Simulation summary

[r2SCAN meta-GGA] Ir atom dissolved interstitially in amorphous La₂O₃, charge state q = 0, lowest-energy site per supercell, averaged over supercells (remark: a learned potential made the glass; charge or spin leaves the guest in some cells): atoms-in-molecules (AIM) charge on Ir = 0.02 e, total spin magnetic moment = 1 μB
[r2SCAN+rVV10] one zirconium atom on an unsupported 1T-phase ZrS₂ monolayer with one sulfur vacancy on the upper side, at its energetically most favourable site: z (mid-plane of the sheet = 0) = 2.49 Å, atoms-in-molecules (AIM) charge on Zr = 1.41 e, Zr magnetic moment (Hirshfeld) = 0.00 μB, total spin magnetic moment = 0.0 μB, r_min(Zr–S) = 2.42 Å, shortest Zr-Zr distance = 3.07 Å
[r2SCAN on HSE06 geometries] m-ZrO₂, Y_{Zr}-Va_{O} associate, charge 0, spin 1/2, on the O site with 3 Zr at a mean 2.09 Å, about C1 symmetry, nucleus: Zr with 6 O at 2.04 to 2.26 Å, with the most spin: N↑ − N↓ in the atom's Voronoi cell = 0.306 electrons
[DFT-LDA] an SnS-type monolayer of PbSnSeTe (Sn and Se above, Pb and Te below), relaxed from a polar start (remark: not checked against measurements): metal-ion effective charge averaged over its polar off-centering = 5.1 e
[optB88-vdW//rev-vdW-DF2] Co/Si-terminated CoSi₂(110) with adsorbed CoF (remark: the same calculation in rev-vdW-DF2 missed its lab check; some starts fell apart, so it may be short-lived): formation energy relative to Co(s), HF(g) and H₂(g) = -0.05 eV
[harmonic transition-state theory on RPBE//rev-vdW-DF2] the reaction HCOOH* → HCOO* + H* on Ir(111) precovered with 1.9 (EtCp) per nm², 1.61 nm² cell: log10 kf(200 °C) in s⁻¹ = 6.1, log10 kf(300 °C) in s⁻¹ = 7.0, log10 kf(400 °C) in s⁻¹ = 7.7, lg(k_rev/s⁻¹) at 300 °C, site-normalised, unit coverages = 3.3
[r2SCAN meta-GGA] MoP in P6̄m2, no. 187, In diffusion via vacancies, on the P sublattice, in a pair with one P vacancy (remark: not checked against measurements; activation energies built on it missed their lab check): migration energy in the (001) plane = 1.93 eV, upper bound on the barrier to 3D long-range migration, Em = 4.38 eV, highest saddle-point energy for solute jumps, relative to the most stable solute–vacancy pair = 1.93 eV
[r2SCAN meta-GGA] RhAl in Pm3̄m, no. 221, La diffusion via vacancies, on the Rh sublattice, in a pair with one Rh vacancy (remark: not checked against measurements; an upper bound; activation energies built on it missed their lab check): Em (3D) = 3.35 eV, highest saddle-point energy for solute jumps, relative to the most stable solute–vacancy pair = 0.62 eV
[r2SCAN+rVV10] polar orthorhombic (Pca21) HfO₂ with Y on 12.5% of the cation sites and W on 6.25% of the cation sites, no applied stress, one SQS realization with cell contents Hf₂₆Y₄W₂O₆₄ (remark: not checked against measurements): unit-cell parameter a = 5.270 Å, unit-cell dimension along the b axis = 5.051 Å, c-axis lattice parameter = 5.075 Å
[HISS] defect complex of an oxygen vacancy and an added fluorine atom near the a-HfO₂/a-Al₂O₃ heterointerface, in the amorphous Al₂O₃, 0.9 Å away from interface 1 (remark: one site in one model; a lower structure may be missing; not checked against measurements): reaction energy of passivation with F₂ as the atomic reservoir, EF at midgap of amorphous HfO₂ (negative if exothermic) = -5.54 eV, reaction energy for passivating the defect with HF and liberating 1/2 H₂, Fermi level at the middle of the amorphous HfO₂ band gap (exothermic negative) = -2.50 eV
[r2SCAN+rVV10] Ga-doped polar orthorhombic ZrO₂ (Pca2₁) with Ga on 6.25% of cation sites and charge-compensating vacancies on 1.56% of O sites, (001) film, -2% biaxial strain, Zr₃₀Ga₂O₆₃ SQS cell, homogeneous polarization switching via Pbcm with O crossing the cation planes: saddle-point volume per cation site = 32.46 Å^3, theoretical VBM–CBM gap (at the transition state) = 3.81 eV
[LC-ωPBE-D3(BJ)/SMD//B3LYP-D4] the aqueous cleavage of the Si-N bond of Si(OSiH3)(NH2)2-NHSiH3 (a cluster model of silicon oxynitride) by H2F3⁻, 3 further explicit waters, etchant at 1 mol/L, associative path (remark: this method missed its lab check; the change with temperature is unreliable; probably overstates the barrier, as another protonated group would leave first; ωB97M-V's Si-N barriers are far below those from measured etch rates): log10 of the Eyring rate constant per bond (s⁻¹) at 80 °C and 1 M etchant = 3.6